DFT results

crystal & system & functional & remark & result \\
\hline
bare monoclinic HfO2(001) & N atom (in C4H13N2Si; bonded to 2 C and Si, and to Hf of the surface) of reacted SiH(NMe2)3 (split into C4H13N2Si (on Hf and O) and C2H6N (on Hf)), coverage 0.95 per nm² & HSE06 ΔSCF on r2SCAN+rVV10 geometries & not checked against measurements; the surface is metastable, as it has a lower form; other products may be lower & N 1s BE shift relative to N coordinated to 2 C and one Si in tris(dimethylamino)silane (TDMAS) vapor 0.76 eV \\
Al0.25Ga0.75N/Si3N4 heterostructure formed on the polar surfaces of Al0.25Ga0.75N & N atom (bonded to 4 Si at 1.75 to 1.99 Å; 2.8 Å from the defect's centre; 4.2 Å into the amorphous Si3N4 from the interface at the N face (000-1) of Al0.25Ga0.75N) at interstitial H (charge +1; 4.7 Å into the amorphous Si3N4 from the interface at the N face (000-1) of Al0.25Ga0.75N) in a stack & PBEsol ΔSCF on HSE06 geometries & atoms' shifts narrowly missed their lab check; one small model of the interface & XPS binding-energy shift of N 1s from the same atom's defect-free value 1.96 eV; initial-state component of the N 1s CLS vs. the same atom in the defect-free cell 2.17 eV; final-state term of ΔEB(N 1s) relative to the same atom in the defect-free model -0.21 eV \\